Calculated properties

LAK on r2SCAN geometries run on amorphous phase of InGaZnO4 (3 K/ps quench), Zn atom (bonded to 4 O; 3.72 Å from the defect) at an O vacancy holding one H (charge +1; as H on metal; the missing O was bonded to 1 Ga and 2 Zn; nearest metals Ga at 1.5 Å, Zn at 2.0 Å, Zn at 2.6 Å, Ga at 2.9 Å and Ga at 2.9 Å) (remark: such values missed their lab check; a learned potential made the glass; includes a lasting rearrangement of the glass) finished: zinc-67 quadrupolar coupling C_Q = 27.2 MHz